First-principles data

InB2P3 (P3m1) by r2SCAN => calculated band gap 0.0 eV